Computed values

DD-PBE0 on HSE06 geometries gives the point defect Ru_{Zr} in monoclinic ZrO2 (P21/c, #14) (charge 0, spin 1, about C1 symmetry, nucleus: O with 3 Zr at 2.07 to 2.15 Å, 2.8 Å from the atom with the most spin) a ¹⁷O A_iso of -5.55 MHz, an axial component of the ¹⁷O hyperfine tensor, (A∥ − A_iso)/2 of -2.23 MHz, a ¹⁷O quadrupolar coupling constant CQ of 1.71 MHz and an integrated spin magnetization in the atom's Voronoi volume of 0.026 electrons.
r2SCAN on HSE06 geometries gives a Sc_{Hf}-Si_{Hf} pair in m-HfO2 (charge -2, spin 1/2, about C1 symmetry, nucleus: O with 3 Hf at 2.07 to 2.13 Å, 2.8 Å from the atom with the most spin) (remark: in a test radical the isotropic part was over 25% off the all-electron value) a ¹⁷O A_iso of -45.3 MHz and an axial component of the ¹⁷O hyperfine tensor, (A∥ − A_iso)/2 of -4.23 MHz.
DD-PBE0 on HSE06 geometries gives a Hf_{Al}-V_{Al} pair in α-Al2O3 (charge -1, spin 1/2, about C1 symmetry, nucleus: O with 3 Al at 1.76 to 1.84 Å, 2.7 Å from the atom with the most spin) a ¹⁷O A_iso of -4.26 MHz, an axial component of the ¹⁷O hyperfine tensor, (A∥ − A_iso)/2 of -3.60 MHz, a ¹⁷O quadrupolar coupling constant CQ of 3.87 MHz and an integrated spin magnetization in the atom's Voronoi volume of 0.018 electrons.
HSE06 gives the point defect W_{Ti} in antiferrodistortive SrTiO3 (charge +1, spin 1/2, about C1 symmetry, nucleus: O with 1 Ti at 1.95 Å, 1 W at 1.97 Å and 2 Sr at 2.74 to 2.76 Å, 1.97 Å from the atom with the most spin) (remark: some of the distortion may be the host's own) a ¹⁷O A_iso of 4.55 MHz, an axial component of the ¹⁷O hyperfine tensor, (A∥ − A_iso)/2 of -1.44 MHz, a ¹⁷O quadrupolar coupling constant CQ of -1.65 MHz, an asymmetry of the EFG tensor of 0.26, an integrated spin magnetization in the atom's Voronoi volume of 0.025 electrons and a s-orbital spin population in the atom's PAW sphere of -0.001 electrons.
r2SCAN on HSE06 geometries gives a Ta_{Hf}-Y_{Zr} pair in HfZrO4 (Pc, #7) (polar orthorhombic phase, Hf and Zr in alternate (001) planes, charge +1, spin 1/2, about C1 symmetry, nucleus: O with 2 Hf at 2.11 to 2.16 Å, 1 Y at 2.38 Å and 1 O at 2.39 Å, with the most spin) (remark: a lower, rearranged state exists; in a test radical the isotropic part was over 25% off the all-electron value) a ¹⁷O A_iso of -78.4 MHz and an axial component of the ¹⁷O hyperfine tensor, (A∥ − A_iso)/2 of -90.1 MHz.
HSE06 gives a vacancy of Ge next to a vacancy of O in alpha-quartz GeO2 (P3121) (charge +1, spin 1/2, about C1 symmetry, nucleus: O with 1 O at 1.45 Å and 1 Ge at 1.81 Å, part of the defect, 2.82 Å from the atom with the most spin) a ¹⁷O A_iso of -7.74 MHz, an axial component of the ¹⁷O hyperfine tensor, (A∥ − A_iso)/2 of -2.90 MHz, a ¹⁷O quadrupolar coupling constant CQ of -18.2 MHz, an asymmetry of the EFG tensor of 0.65, an integrated spin magnetization in the atom's Voronoi volume of 0.015 electrons and a s-orbital spin population in the atom's PAW sphere of 0.001 electrons.
r2SCAN on HSE06 geometries gives B on Si's site next to interstitial Li in alpha-quartz SiO2 (P3221) (charge -1, spin 1/2, about C1 symmetry, nucleus: O with 2 Si at 1.59 to 1.66 Å, 1.66 Å from the atom with the most spin) (remark: this charge is never the stable one; in a test radical the isotropic part was over 25% off the all-electron value) a ¹⁷O A_iso of -26.9 MHz and an axial component of the ¹⁷O hyperfine tensor, (A∥ − A_iso)/2 of -3.26 MHz.
PBEsol on HSE06 geometries gives a N_{O}-N_{O} pair in MgO (charge +1, spin 1/2, about D2h symmetry, nucleus: O with 6 Mg at 2.05 to 2.19 Å, 2.78 Å from the atom with the most spin, mean of 4 alike) (remark: this charge is never the stable one) a ¹⁷O A_iso of 2.13 MHz, an axial component of the ¹⁷O hyperfine tensor, (A∥ − A_iso)/2 of -2.08 MHz and an integrated spin magnetization in the atom's Voronoi volume of 0.012 electrons.
DD-PBE0 on HSE06 geometries gives a Ti_{Ga}-O_{i} pair in beta-Ga2O3 (charge 0, spin 1/2, on the Ga site with 6 O at a mean 2.00 Å, about C1 symmetry, nucleus: O with 3 Ga at 1.84 to 1.93 Å, 2.24 Å from the atom with the most spin) (remark: this charge is never the stable one) a ¹⁷O A_iso of -32.0 MHz, an axial component of the ¹⁷O hyperfine tensor, (A∥ − A_iso)/2 of -16.0 MHz, a ¹⁷O quadrupolar coupling constant CQ of 5.24 MHz and an integrated spin magnetization in the atom's Voronoi volume of 0.087 electrons.
HSE06 gives a P_{Si}-V_{Si} pair in tetragonal HfSiO4 (I41/amd, #141) (charge 0, spin 1/2, about C1 symmetry, nucleus: O with 1 O at 1.31 Å and 2 Hf at 2.18 to 2.29 Å, 1.31 Å from the atom with the most spin) a ¹⁷O A_iso of -26.5 MHz, an axial component of the ¹⁷O hyperfine tensor, (A∥ − A_iso)/2 of -48.0 MHz, a ¹⁷O quadrupolar coupling constant CQ of -13.9 MHz, an asymmetry of the EFG tensor of 0.36, an integrated spin magnetization in the atom's Voronoi volume of 0.262 electrons and a s-orbital spin population in the atom's PAW sphere of 0.005 electrons.
r2SCAN on HSE06 geometries gives the point defect Rh_{Ti} in rutile (TiO2) (charge +2, spin 3/2, about C2 symmetry, nucleus: O with 1 Rh at 1.95 Å and 2 Ti at 1.96 to 1.99 Å, 1.95 Å from the atom with the most spin, mean of 2 alike) (remark: the ground state is unsure; in a test radical the isotropic part was over 25% off the all-electron value) a ¹⁷O A_iso of -5.02 MHz and an axial component of the ¹⁷O hyperfine tensor, (A∥ − A_iso)/2 of 3.95 MHz.
DD-PBE0 on HSE06 geometries gives N on O's site in ZrSiO4 (I41/amd) (charge +3, spin 1, about C1 symmetry, nucleus: O with 1 Si at 1.62 Å and 2 Zr at 2.16 to 2.27 Å, 2.53 Å from the atom with the most spin) (remark: this charge is never the stable one; a lower, rearranged state exists) a ¹⁷O A_iso of -8.42 MHz, an axial component of the ¹⁷O hyperfine tensor, (A∥ − A_iso)/2 of -4.63 MHz, a ¹⁷O quadrupolar coupling constant CQ of -2.63 MHz and an integrated spin magnetization in the atom's Voronoi volume of 0.050 electrons.
DD-PBE0 on HSE06 geometries predicts that the point defect Zr_{Y} in cubic Y2O3 (Ia-3, #206) (charge 0, spin 1/2, on the Y site with 6 O at a mean 2.28 Å, about C3 symmetry, nucleus: O with 4 Y at 2.25 to 2.32 Å, 5.75 Å from the atom with the most spin, mean of 3 alike) has a ¹⁷O A_iso of -2.12 MHz, an axial component of the ¹⁷O hyperfine tensor, (A∥ − A_iso)/2 of -0.25 MHz, a ¹⁷O quadrupolar coupling constant CQ of -1.02 MHz and an integrated spin magnetization in the atom's Voronoi volume of 0.002 electrons.